HSE06 on r2SCAN geometries gives an O atom (bonded to 3 In; 3.99 Å from the defect) at an O vacancy holding two H (charge +2; as one H on metal and a hydroxyl; the missing O was bonded to 3 In and 1 Zn; nearest metals In at 2.0 Å, In at 2.5 Å, In at 2.6 Å, Zn at 2.6 Å and In at 3.6 Å) in amorphous In-Ga-Zn oxide (In:Ga:Zn = 5:1:3) (remark: such values missed their lab check; a learned potential made the glass) a quadrupole coupling C_Q of ¹⁷O of 3.90 MHz.
HSE06 on r2SCAN geometries gives an O atom (bonded to 1 In, 1 Ga and 1 Zn; 3.02 Å from the defect) at an O vacancy holding one H (charge +1; as H on metal; the missing O was bonded to 1 In, 1 Ga and 1 Zn; nearest metals Ga at 1.7 Å, Zn at 2.1 Å, In at 2.1 Å, In at 3.6 Å and In at 3.8 Å) in amorphous In-Ga-Zn oxide (In:Ga:Zn = 2:1:1) (remark: such values missed their lab check; a learned potential made the glass) a quadrupole coupling C_Q of ¹⁷O of 6.15 MHz.
HSE06 on r2SCAN geometries gives an O atom (of a hydroxyl; neighbours Zn at 1.94 Å (which has 4 O), Zn at 2.05 Å (4 O), Zn at 2.07 Å (4 O); H at 1.003 Å; 1.0 Å from the defect) at interstitial H (charge +1; as a hydroxyl; nearest metals Zn at 2.4 Å, Zn at 2.4 Å, Zn at 2.6 Å, Zn at 2.8 Å and Zn at 2.8 Å) in amorphous ternary oxide containing gallium and zinc in a mole ratio of 1 to 5 (remark: such values missed their lab check; a learned potential made the glass; includes a lasting rearrangement of the glass) a quadrupole coupling C_Q of ¹⁷O of -4.38 MHz and a field-gradient asymmetry η of 0.58.
LAK on r2SCAN geometries gives an O atom (bonded to 1 Ga and 2 Zn; 2.81 Å from the defect) at an O vacancy holding one H (charge -1; as H on metal; the missing O was bonded to 2 Ga and 2 Zn; nearest metals Zn at 2.0 Å, Ga at 2.0 Å, Zn at 2.0 Å, Ga at 2.4 Å and Zn at 3.3 Å) in amorphous InGaZnO4 (remark: such values missed their lab check; a learned potential made the glass; metals trap two of the electrons, and in HSE06 such forms are almost never as stable as charge +1) a quadrupole coupling C_Q of ¹⁷O of 4.67 MHz.
r2SCAN with semicore states predicts that an O atom (bonded to 2 In and 2 Zn at 1.98 to 2.18 Å) in amorphous In-Zn oxide (In:Zn = 5:1) (defect-free, quenched sample 1) (remark: such values missed their lab check; a learned potential made the glass; the sign means little, as η is near 1) has a quadrupole coupling C_Q of ¹⁷O of -2.09 MHz.
HSE06 on r2SCAN geometries predicts that an O atom (bonded to 2 In and 2 Ga; 3.81 Å from the defect) at an O vacancy holding one H (charge -1; as H on metal; the missing O was bonded to 2 In and 1 Ga; nearest metals Ga at 1.8 Å, In at 2.2 Å, In at 2.2 Å, Ga at 3.4 Å and In at 3.5 Å) in amorphous In-Ga-Zn-O (In:Ga:Zn = 2:3:1) (remark: such values missed their lab check; a learned potential made the glass; it may ionize in a larger cell; metals trap two of the electrons, and in HSE06 such forms are almost never as stable as charge +1; includes a lasting rearrangement of the glass; the sign means little, as η is near 1) has a quadrupole coupling C_Q of ¹⁷O of 2.36 MHz.
LAK on r2SCAN geometries predicts that an O atom (bonded to 3 In and 1 Ga; 2.82 Å from the defect) at an O vacancy holding one H (charge +1; as H on metal; the missing O was bonded to 2 In and 2 Ga; nearest metals Ga at 1.8 Å, Ga at 2.0 Å, In at 2.3 Å, In at 2.4 Å and Ga at 3.4 Å) in amorphous In-Ga-Zn oxide (In:Ga:Zn = 4:1:1) (remark: such values missed their lab check; a learned potential made the glass) has a quadrupole coupling C_Q of ¹⁷O of 1.76 MHz.
LAK on r2SCAN geometries predicts that an O atom (bonded to 3 Ga; 2.66 Å from the defect) at an O vacancy holding one H (charge -1; as H on metal; the missing O was bonded to 3 Ga; nearest metals Ga at 1.3 Å, Ga at 2.0 Å, Ga at 2.4 Å, Ga at 3.0 Å and Ga at 3.5 Å) in amorphous ternary oxide containing gallium and zinc in a mole ratio of 5 to 1 (remark: such values missed their lab check; a learned potential made the glass; metals trap two of the electrons, and in HSE06 such forms are almost never as stable as charge +1) has a quadrupole coupling C_Q of ¹⁷O of 5.35 MHz.
r2SCAN meta-GGA predicts that an O atom (bonded to 2 In and 2 Zn; 3.05 Å from the defect) at an O vacancy (charge +2; the missing O was bonded to 3 In and 1 Zn; nearest metals Zn at 1.9 Å, In at 2.3 Å, In at 2.4 Å, In at 2.6 Å and In at 3.4 Å) in amorphous In-Ga-Zn-O (In:Ga:Zn = 3:1:2) (remark: such values missed their lab check; a learned potential made the glass; includes a lasting rearrangement of the glass) has a quadrupole coupling C_Q of ¹⁷O of 3.67 MHz and a field-gradient asymmetry η of 0.88.
r2SCAN with semicore states predicts that an O atom (bonded to 4 Zn at 1.91 to 1.95 Å) in amorphous ternary oxide containing indium and zinc in a mole ratio of 1 to 1 (non-defective cell, melt-quench realization 3) (remark: such values missed their lab check; a learned potential made the glass) has a quadrupole coupling C_Q of ¹⁷O of 2.57 MHz.
LAK on r2SCAN geometries predicts that an O atom (bonded to 1 In and 3 Zn; 2.70 Å from the defect) at an O vacancy holding one H (charge +1; as H on metal; the missing O was bonded to 3 In and 1 Zn; nearest metals Zn at 2.0 Å, In at 2.1 Å, In at 2.2 Å, In at 2.7 Å and Zn at 2.8 Å) in amorphous In-Zn oxide (In:Zn = 1:3) (remark: such values missed their lab check; a learned potential made the glass; the sign means little, as η is near 1) has a quadrupole coupling C_Q of ¹⁷O of 2.47 MHz.
LAK on r2SCAN geometries predicts that an O atom (bonded to 4 In; 2.79 Å from the defect) at interstitial H (charge -1; as a hydroxyl; nearest metals In at 2.6 Å, In at 2.7 Å, In at 2.7 Å, In at 2.8 Å and In at 2.9 Å) in amorphous In-Ga-Zn-O (In:Ga:Zn = 10:1:1) (remark: such values missed their lab check; a learned potential made the glass; it may ionize in a larger cell; metals trap two of the electrons, and in HSE06 such forms are almost never as stable as charge +1) has a quadrupole coupling C_Q of ¹⁷O of 2.06 MHz.